DFT results

- Cd$_4$S$_2$SeTe [I-4]: PBEsol (remark: doubtful) ε$_∞$ (isotropic average) 7.739, direction-averaged n(0) 2.782
- tungsten dioxide (WO$_2$) [Fm-3m], (110) surface, d$_{slab}$ = 8.6 Å: PET-OMAD-S (machine-learned potential) surface formation energy 1.8 J/m2
- tantalum arsenide (TaAs) [P6$_3$/mmc]: r2SCAN density of electronic states g(E) within roughly 0.2 eV on either side of the Fermi level 0.315 states/eV per atom, average v$_F$ 4.025 10⁵ m/s
- In4Ga4As3Sb5 [P1], Se substituting for As (site 2 of 2), 1 in 6: r2SCAN calculated E$_{LUMO}$ − E$_{HOMO}$ 0.000 eV
- GaLaPt$_2$ [P6$_3$/mmc]: HISS calculated E$_g$ 0.0 eV
- HfTiNi2 [R-3m], (11-20) surface, 8.3 Å film: r2SCAN surface formation energy 2.1 J/m2
- Cs$_3$I$_5$Mn [I4/mcm]: r2SCAN maximum local spin moment 4.519 Bohr magnetons
- IrPtTe$_6$ [R-3]: PBEsol density of electronic states g(E) within roughly 0.2 eV on either side of the Fermi level 0.391 states/eV per atom, G$_{Hill}$ 38.42 GPa, Hill-averaged Young's modulus 99.88 GPa, single-crystal elastic constant C11 147.2 GPa, single-crystal elastic constant C12 51.27 GPa, single-crystal elastic constant C13 61.28 GPa
- (110)-oriented NbRu$_5$Si$_4$ surface [P4/mmm], d$_{slab}$ = 4.1 Å: PET-OMAD-S (machine-learned potential) surface formation energy 2.1 J/m2
- Br$_2$CdClCs [P4/mmm]: r2SCAN electron effective mass m* 0.21 m₀
- Cl$_2$H$_4$MnO$_2$ [C2/m]: rev-vdW-DF2 (remark: not the ground state) maximum local spin moment 4.463 Bohr magnetons
- FeS$_6$Ta$_2$ [C2/m], freestanding sheet, N = 2 layers: SCAN+rVV10 (remark: doubtful) vacuum work function 5.6 eV